Simulation summary

Q: What does r2SCAN give for La3Ti2N6 (space group I4/mmm)?
A: The formation energy is -1.63 eV per atom.

Task: estimate the PBEsol result for Ta16C8SbAs7 (space group P-6m2).
Answer: formation energy -0.62 eV per atom

Q: What does r²SCANh give for Mg16HfGe8Si7N32 (space group Cm)?
A: The formation energy is -1.01 eV per atom.

Task: estimate the r2SCAN result for Cd3V2O8 (space group Pmc21).
Answer: formation energy -2.01 eV per atom

Task: estimate the r²SCAN+rVV10 result for VSe2I2 (space group C2/m).
Answer: formation energy -0.51 eV per atom

Task: estimate the r2SCAN result for CuIn2Se3Br (space group P1).
Answer: formation energy -0.63 eV per atom

Q: What does r2SCAN give for scheelite-type silver pertechnetate?
A: The formation energy is -1.24 eV per atom.

Task: estimate the r2SCAN result for NaB6 (space group Pm-3m).
Answer: formation energy -0.06 eV per atom

Task: estimate the r²SCAN+rVV10 result for Au(SO3)Cl (space group P-1).
Answer: formation energy -0.71 eV per atom

Task: estimate the r²SCAN+rVV10 result for Mo3Zn2N (space group P4132).
Answer: formation energy -0.24 eV per atom

Q: What does PBEsol give for CaTi2O4 (space group Cmcm)?
A: The formation energy is -3.07 eV per atom.

Task: estimate the r2SCAN result for Cu24Ti3IrMo4Se32 (space group Cm).
Answer: formation energy -0.46 eV per atom

Q: What does r2SCAN give for Li2Ni2N (space group P4/mmm)?
A: The formation energy is -0.27 eV per atom.

Task: estimate the r²SCAN+rVV10 result for SiSe (space group C2/m).
Answer: formation energy -0.28 eV per atom

Q: What does r²SCAN+rVV10 give for KMgAs (space group P4/nmm)?
A: The formation energy is -0.85 eV per atom.

Task: estimate the r²SCAN+rVV10 result for K16Si8PoSe7S16 (space group Cm).
Answer: formation energy -1.22 eV per atom

Task: estimate the r²SCAN+U result for Mn16MoSi15O48 (space group P1).
Answer: formation energy -2.65 eV per atom

Task: estimate the r²SCAN+rVV10 result for Rb3OCl (space group Pnma).
Answer: formation energy -1.56 eV per atom

Task: estimate the r2SCAN result for Ti8O (space group P-3m1).
Answer: formation energy -0.62 eV per atom

Task: estimate the r2SCAN result for Mn3GaC (space group Pm-3m).
Answer: formation energy -0.16 eV per atom

Q: What does r²SCAN+U give for Ni8TiSn7(BO3)16 (space group R-3)?
A: The formation energy is -2.25 eV per atom.

Q: What does r²SCAN+rVV10 give for ZrMnAs (space group Pnma)?
A: The formation energy is -0.90 eV per atom.

Q: What does r²SCAN+rVV10 give for fcc Y (space group Fm-3m) (no spin)?
A: The formation energy is 0.09 eV per atom.

Q: What does r²SCAN+rVV10 give for Ag2CdSiTe2Se2 (space group P1)?
A: The formation energy is -0.29 eV per atom.

Q: What does r2SCAN give for ThFe2Ge2 (space group I4/mmm)?
A: The formation energy is -0.42 eV per atom.

Q: What does r²SCAN+rVV10 give for Sr(C3HO4N4)2·4H2O (space group C2/c)?
A: The formation energy is -0.57 eV per atom.

Q: What does r²SCAN+rVV10 give for HfTi2O6 (space group Pbcn)?
A: The formation energy is -3.54 eV per atom.

Task: estimate the r2SCAN result for Sr23SnNb4O32 (space group Cm) (nonmagnetic calculation).
Answer: formation energy -2.94 eV per atom

Q: What does r²SCAN+rVV10 give for LaRhGe (space group P4/nmm) (nonmagnetic calculation)?
A: The formation energy is -0.93 eV per atom.

Task: estimate the HSE06 result for monoclinic lanthanum orthotantalate.
Answer: formation energy -3.36 eV per atom

Q: What does r2SCAN give for Fe8Al (space group R-3)?
A: The formation energy is -0.09 eV per atom.

Q: What does r2SCAN give for La35ScMo6O72 (space group P1)?
A: The formation energy is -3.43 eV per atom.